DFT results

According to DFT-r2SCAN, OsRuRh8 (P2/m) has an aggregate shear-wave velocity VS of 3.632 km/s and a ΘD (elastic) of 501.5 K. According to PET-MAD-S 1.6 (machine-learned potential), Ta4NbMo2 (Cmmm) has an aggregate shear-wave velocity VS of 2.391 km/s and a ΘD (elastic) of 306.4 K. At the PET-OMat-S (machine-learned potential) level, Ge5SeS5 (P1) shows an aggregate shear-wave velocity VS of 2.257 km/s and a ΘD (elastic) of 268.2 K. According to DFT-r2SCAN, ZrTi2MoZn2 (Cmmm) has an aggregate shear-wave velocity VS of 2.557 km/s and a ΘD (elastic) of 335.3 K.